First-principles data

boron monoarsenide (BAs) (#216), under uniaxial tension along [100], all other stress components relaxed by r2SCAN meta-GGA => true tensile stress (at 15% tensile strain) 36.0 GPa, true tensile stress (at 17.5% tensile strain) 40.5 GPa, true tensile stress (at 20% tensile strain) 44.5 GPa, true tensile stress (at 22.5% tensile strain) 47.6 GPa, true tensile stress (at 25% tensile strain) 49.9 GPa, true tensile stress (at 27.5% tensile strain) 51.4 GPa